Q: What does r2SCAN with a full core hole give for an O atom (neighbours Ga at 1.87 Å (which has 4 O), Ga at 1.94 Å (5 O), Zn at 1.99 Å (4 O)) in amorphous InGaZnO4 of low density (5.24 g/cm³) (defect-free, quenched sample 2, 1 eV broadening, energy scale calibrated to ZnO's measured peak) (remark: not checked against measurements; a learned potential made the glass)?
A: The oxygen K-edge photoabsorption cross section at peak 1 of 4 is 0.93 Mb, the maximum cross-section σ<sub>max</sub> of O K-edge absorption peak 2 of 4 is 0.77 Mb, the O K-edge XANES intensity at the top of peak 3 of 4 (as a cross section) is 0.90 Mb and the cross section at the 4th of 4 maxima in the O K-edge XANES is 0.41 Mb.